hexagonal La<sub>2</sub>O<sub>3</sub>, lanthanum-site vacancy adjacent to a substitutional nitrogen impurity at the oxygen site, charge +1, spin 1/2, on the O site with 4 La at a mean 2.39 Å, about C1 symmetry, nucleus: La with 7 O at 2.36 to 2.67 Å, 3.93 Å from the atom with the most spin by PBEsol on HSE06 geometries (remark: the isotropic part lacks core polarization) -> isotropic ¹³⁹La hyperfine coupling a 8.21 MHz, axial ¹³⁹La hyperfine coupling b (A∥ = a + 2b) 2.06 MHz
monoclinic HfO2 (P21/c), La on Hf's site, charge +2, spin 3/2, about C1 symmetry, nucleus: La with 7 O at 2.34 to 2.42 Å, part of the defect, 4.31 Å from the atom with the most spin by PBEsol on HSE06 geometries (remark: a lower, rearranged state exists; the isotropic part lacks core polarization) -> isotropic ¹³⁹La hyperfine coupling a 56.7 MHz, axial ¹³⁹La hyperfine coupling b (A∥ = a + 2b) -11.3 MHz
monoclinic ZrO2 (P21/c), La on Zr's site, charge 0, spin 1/2, about C1 symmetry, nucleus: La with 7 O at 2.25 to 2.44 Å, part of the defect, 2.37 Å from the atom with the most spin by PBEsol on HSE06 geometries (remark: a lower, rearranged state exists; the isotropic part lacks core polarization) -> isotropic ¹³⁹La hyperfine coupling a 92.7 MHz, axial ¹³⁹La hyperfine coupling b (A∥ = a + 2b) 46.0 MHz